{"compound": "dehydrated a-SiO₂ (1.4 free OH nm⁻², strained and exposed Si)", "system": "GeH4 adsorbed, lateral cell area: 1.45 nm²", "method": "optB88-vdW//r2SCAN+rVV10", "remark": "not checked against measurements; one patch of a glass that a learned potential made; the slab has a lower form", "molecular adsorption energy (negative if bound) [eV]": -0.42}
{"compound": "amorphous Si3N4 with 4.3 NH2 and 4.3 NH per nm²", "system": "HfCl4 adsorbed on a full inhibitor layer of methanesulfonic acid (bound by MeSO3H + NH2* → CH3SO3* + NH3; 3.4 per nm²), 1.16 nm² cell", "method": "ωB97M-V//r2SCAN+rVV10", "remark": "not checked against measurements; one patch of a glass that a learned potential made; the slab has a lower form", "molecular adsorption energy (negative if bound) [eV]": -1.60}